First-principles data

Crystal; Space group; Case; Theory; Calculated energy gap between occupied and unoccupied states [eV]
Ag2HgSnSSe3; Cm, No. 8; In atom occupying a Hg lattice site, 1/4 substitution; r2SCAN+D3(BJ)-ATM; 0.000
Al7P6As; R3m; neutral As-on-Al antisite (site 4 of 7), 56-atom cell; AM05; 0.050
calcium molybdenum nitride (Ca2MoN3); P-1, No. 2; S atom occupying a N lattice site (site 2 of 3), 1/18 substitution; hybrid DFT (HSE06); 0.000
chalcopyrite copper indium telluride; -; Bi atom occupying a Te lattice site, doped with 25% bismuth; WC; 0.000
Ga5AlP5As; P1; neutral P vacancy (site 5 of 5), 24-atom cell; MS2; 0.000
indium aluminum antimonide (In3AlSb4); Pm, No. 6; neutral Al monovacancy, 32-site supercell; hybrid DFT (HSE06); 0.000
In8P3Sb5; Cm, No. 8; Zn atom occupying an In lattice site (site 5 of 8), 1/24 substitution; SG4; 0.000
hafnium tin platinum sulfide (HfSn2PtS8); C2/m, No. 12; In atom occupying a Sn lattice site, 1/4 substitution; hybrid DFT (HSE06); 0.000